DFT results

thermal ALD of Ru on Ru(10-15) from Ru(PhEt)(chd), then HCOOH, doses: 10 Pa for 2 s then 100 Pa for 10 s, with 5 s purges, PhEt: ethylbenzene, chd: 1,3-cyclohexadiene / a mean-field microkinetic model on rev-vdW-DF2 (worse than guessing on published processes) (remark: this model missed its lab check; every site acts as a step edge in the model; the precursor already loosens a ligand as it lands; the model has no sink for the precursor's carbon, so any that stays limits growth; unlimited, CVD-like growth from an endless supply of gas) / net areal density of Ru atoms added per cycle at 100 °C: 0.51 atoms/nm² / net areal density of Ru atoms added per cycle at 200 °C: 6.1 atoms/nm²